DFT results

| compound | symmetry | theory | result |
|---|---|---|---|
| VTaN<sub>2</sub> | P-6m2, no. 187 | DFT-PBE | energy of formation -1.4 eV per atom |
| HfTaZr<sub>2</sub>N<sub>4</sub> | P-6m2, no. 187 | MACE-MPA-0 (machine-learned potential) | lowest optical phonon at the zone centre (negative if imaginary) 86.40 cm⁻¹ |